Task: estimate the GGA-PBE result for Hg2SSe (P3m1) (+2% biaxial strain in the (0001) plane).
Answer: energy relative to the unstrained cell 5.584 meV/atom and mean in-plane stress, positive in tension 1.476 GPa

Task: estimate the GGA-PBEsol result for Cd2SeTe2Zn (Imm2, #44) (+2% biaxial strain in the (100) plane).
Answer: energy relative to the unstrained cell 5.587 meV/atom and mean in-plane stress, positive in tension 1.556 GPa

Task: estimate the PET-OMat-S (machine-learned potential) result for Co2Fe4NiPt (Amm2, #38) (-3.6% uniaxial strain along [100], other dimensions held).
Answer: energy relative to the unstrained cell 12.31 meV/atom and uniaxial stress, positive in tension -9.452 GPa

Task: estimate the PET-OMAD-S (machine-learned potential) result for CNNb2 (P4/nmm, #129) (-0.8% uniaxial strain along [001]).
Answer: energy relative to the unstrained cell 0.991 meV/atom and uniaxial stress, positive in tension -3.776 GPa

Q: What does PBE+D4 give for Cs2Rb2Cl3Br (P4mm) (-0.8% biaxial strain in the (100) plane)?
A: The energy relative to the unstrained cell is 0.450 meV/atom and the mean in-plane stress, positive in tension is -0.264 GPa.

Task: estimate the MACE-MPA-0+D3(BJ) (machine-learned potential) result for C2SiTi (P3m1, #156) (-1% biaxial strain in the (11-20) plane).
Answer: energy relative to the unstrained cell 2.257 meV/atom and mean in-plane stress, positive in tension -3.166 GPa

Task: estimate the PBE+D3(BJ) result for Mo2SSe3 (P3m1) (-1.5% biaxial strain in the (0001) plane).
Answer: energy relative to the unstrained cell 6.476 meV/atom and mean in-plane stress, positive in tension -3.643 GPa

Task: estimate the MACE-MPA-0+D3(BJ) (machine-learned potential) result for AlIn2N6Sc3 (C2/m, #12) (-2.4% biaxial strain in the (001) plane, other dimensions held).
Answer: energy relative to the unstrained cell 21.38 meV/atom and mean in-plane stress, positive in tension -13.63 GPa

Task: estimate the GGA-PBEsol result for ordered Hf0.25Zr0.75O2 (Amm2, #38) (+1.8% shear strain between [001] and [010]).
Answer: energy relative to the unstrained cell 0.364 meV/atom and shear stress 0.597 GPa

Task: estimate the MACE-MPA-0 (machine-learned potential) result for Cd5ZnP2BiAs (Amm2) (+1.5% biaxial strain in the (001) plane).
Answer: energy relative to the unstrained cell 1.952 meV/atom and mean in-plane stress, positive in tension 0.759 GPa

Task: estimate the optB88-vdW result for SnPtS3Se (P3m1) (+0.8% biaxial strain in the (0001) plane).
Answer: energy relative to the unstrained cell 1.475 meV/atom and mean in-plane stress, positive in tension 1.313 GPa

Task: estimate the MACE-MPA-0 (machine-learned potential) result for GeN2OSi (P21, #4) (-2% biaxial strain in the (100) plane).
Answer: energy relative to the unstrained cell 6.892 meV/atom and mean in-plane stress, positive in tension -4.257 GPa

Q: What does PET-OMat-S (machine-learned potential) give for Mn6ZnGeC2 (P4/mmm) (+4.5% shear strain between [100] and [001])?
A: The energy relative to the unstrained cell is 3.863 meV/atom and the shear stress is 2.463 GPa.

Q: What does GGA-PBEsol give for FeSeTe (Pmn21, #31) (-0.75% uniaxial strain along [010])?
A: The energy relative to the unstrained cell is 0.583 meV/atom and the uniaxial stress, positive in tension is -1.330 GPa.

Q: What does GGA-PBEsol give for MgZn4O5 (C2/m) (+0.75% uniaxial strain along [001])?
A: The energy relative to the unstrained cell is 0.408 meV/atom and the uniaxial stress, positive in tension is 1.819 GPa.

Task: estimate the SevenNet-0 (machine-learned potential) result for B2CoFe (Amm2, #38) (+1% uniaxial strain along [100]).
Answer: energy relative to the unstrained cell 0.432 meV/atom and uniaxial stress, positive in tension 1.865 GPa

Task: estimate the PET-MAD-S 1.6 (machine-learned potential) result for ordered Ta0.5Nb0.5W (P2/m, #10) (-3% uniaxial strain along [100], other dimensions held).
Answer: energy relative to the unstrained cell 14.68 meV/atom and uniaxial stress, positive in tension -9.682 GPa

Task: estimate the MACE-MPA-0 (machine-learned potential) result for HfTa2NbO8 (Imm2) (+0.8% biaxial strain in the (100) plane).
Answer: energy relative to the unstrained cell 2.355 meV/atom and mean in-plane stress, positive in tension 3.800 GPa

Q: What does GGA-PBEsol give for zinc-blende gallium(III) antimonide (-0.75% biaxial strain in the (110) plane)?
A: The energy relative to the unstrained cell is 1.545 meV/atom and the mean in-plane stress, positive in tension is -0.763 GPa.

Q: What does PET-OMat-S (machine-learned potential) give for La8Te (P-62m, #189) (+4.5% biaxial strain in the (11-20) plane)?
A: The energy relative to the unstrained cell is 18.74 meV/atom and the mean in-plane stress, positive in tension is 1.726 GPa.

Q: What does revPBE+D3 give for RbLuSe2 (R-3m) (+2.25% shear strain between [11-20] and [1-100])?
A: The energy relative to the unstrained cell is 1.388 meV/atom and the shear stress is 0.646 GPa.

Task: estimate the r2SCAN meta-GGA result for Hg2MgTe3 (I-4m2, #119) (-1.6% uniaxial strain along [110]).
Answer: energy relative to the unstrained cell 0.625 meV/atom and uniaxial stress, positive in tension -0.350 GPa

Q: What does r2SCAN meta-GGA give for ordered In0.5Sc0.25Al0.25N (Cm, #8) (+1% uniaxial strain along [100])?
A: The energy relative to the unstrained cell is 0.711 meV/atom and the uniaxial stress, positive in tension is 1.760 GPa.

Q: What does MACE-MPA-0 (machine-learned potential) give for CuZr (Cm, #8) (-3% biaxial strain in the (010) plane)?
A: The energy relative to the unstrained cell is 12.36 meV/atom and the mean in-plane stress, positive in tension is -3.940 GPa.